Simulation summary

formula	symmetry	case	theory	E_f [eV]
Mg2Zn4S3Se3	Cm	v_{S}[0] center (site 1 of 3), 24-atom supercell, referenced to the pure elements	MACE-MPA-0 (machine-learned potential)	3.86